Simulation summary

Crystal, Case, Functional, Result
the second transition state in the aqueous cleavage of the Si-O bond of SiF3-OSn(OH)3 (a cluster model of a silicate of Sn) by HF, "3 further explicit waters, etchant at 1 mol/L, associative path; at this point: 2 H transfers", ωB97M-V/SMD//B3LYP-D4, Si-O Wiberg bond order (bond to the leaving group) 0.70; intrinsic atomic orbital charge on the central Si 2.04 e; intrinsic atomic orbital charge on the leaving O -0.95 e
first transition state in the aqueous cleavage of the Si-O bond of Si(OH)3-OPO(OH)2 (a cluster model of phosphosilicate glass) by H2F3⁻, "3 further explicit waters, etchant at 1 mol/L, associative path; at this point: Si-F forms and 4 H transfers", ωB97M-V/SMD//B3LYP-D4, Si-O Wiberg bond order (bond to the leaving group) 0.63; intrinsic atomic orbital charge on the central Si 1.92 e; intrinsic atomic orbital charge on the leaving O -0.98 e; Si-F Wiberg bond order (forming bond) 0.24